Simulation summary

With r2SCAN, we obtain for NiZnSi (Pnma, no. 62) a shear modulus of 58 GPa and a Young's modulus of 152 GPa.
Calculations on Ni2In2Al (P-3m1, no. 164) with PBEsol yield a bulk modulus of 121 GPa.